Crystal & Symmetry & Case & Functional & Tensile surface stress averaged over directions [N/m] \\
\hline
SrCo2Ge2 & #139 & (1 0 1) facet, terminated by a half layer of Sr over Co & r2SCAN meta-GGA & 0.5 \\
Cu2ZnO4 & #227 & (1 0 0) facet, terminated by a half layer of Zn over 2 O & r2SCAN meta-GGA & 1.1 \\
Ba2LaInSe4 & P2/m & (111) surface, ending in Se over Ba2LaInSe2 & r²SCAN+rVV10 & 0.5 \\
BiScS2 & #166 & (10-11) facet, terminated by a half layer of Bi over S & r2SCAN meta-GGA & 0.6 \\
Hf4C3O & Cmmm & (110) surface, ending in half a plane of CO over 2 Hf & r2SCAN meta-GGA & -0.4 \\
CaCoN & P42/mmc & (101) surface, ending in half a plane of Co over Ca & r2SCAN meta-GGA & 1.4 \\
GdSnO & #129 & (1 0 0) facet, terminated by GdSnO over GdSnO & r2SCAN meta-GGA & -0.7 \\
SrHfPt & #129 & (0 0 1) facet, terminated by Sr over Pt & r2SCAN meta-GGA & 1.2 \\
GdZnIn & #194 & (10-12) facet, terminated by ZnIn over 2 Gd & r2SCAN meta-GGA & 0.5 \\
Ti2C & #227 & (1 0 0) facet, terminated by Ti2C over Ti2C & r2SCAN meta-GGA & 1.7 \\
Mg3Pd4Ga & #139 & (1 1 4) facet, terminated by Mg3Pd4Ga over Mg3Pd4Ga & r2SCAN meta-GGA & 1.9 \\
rock-salt ScP & - & (1 1 0) facet, terminated by ScP over ScP & r2SCAN meta-GGA & 1.2 \\
ZrPtSi & Pnma & (001) surface, ending in Zr over Si & r2SCAN meta-GGA & 3.6 \\
BaCaMgSbAs & #36 & (1 0 0) facet, terminated by BaCaMgSbAs over BaCaMgSbAs & r²SCAN+rVV10 & 0.0 \\
MnN & #59 & (0 1 0) facet, terminated by N over Mn & r2SCAN meta-GGA & 3.4 \\
GaIrO4 & #109 & (1 0 0) facet, terminated by O over GaIrO2 & r2SCAN meta-GGA & 2.2 \\
ScZr2Ni4Si4 & #71 & (1 2 1) facet, terminated by Ni over Si & r2SCAN meta-GGA & 1.2 \\
Mn5GaSe8 & #216 & (1 1 0) facet, terminated by MnSe (out of MnSe2) over Se (out of MnSe2) and Mn3GaSe4 & r2SCAN meta-GGA & 0.5 \\
Pt2B & #58 & (1 1 0) facet, terminated by Pt over Pt and 2 B & r2SCAN meta-GGA & 2.6 \\
Sc5ZrZn4 & #123 & (1 1 0) facet, terminated by Sc5ZrZn4 over Sc5ZrZn4 & r2SCAN meta-GGA & 1.1 \\
Nb4NiSi & #124 & (1 0 1) facet, terminated by 2 Nb over NiSi & r2SCAN meta-GGA & 2.3 \\
Nb6InSb & #200 & (2 1 1) facet, terminated by 2 Nb over Nb2InSb & r2SCAN meta-GGA & 1.5 \\
Sr2PdSb2 & #12 & (0 0 1) facet, terminated by Sr over Sb & r²SCAN+rVV10 & 1.3 \\
SrCo2Sn8 & Cccm & (010) surface, ending in half a plane of Sn over 2 Sn and Sn & r2SCAN meta-GGA & 0.7 \\